Simulation summary

Q: What does rev-vdW-DF2 give for a substitutional As impurity at a lattice site 2.5 Å beneath the (111) surface of Mo?
A: The height of As above the clean surface's top atoms is -2.56 Å, the displacement of As from the lattice site is 0.11 Å, the distance from As to the nearest Mo is 2.48 Å, the Bader charge of As is -0.58 e and the largest displacement of a host atom is 0.08 Å.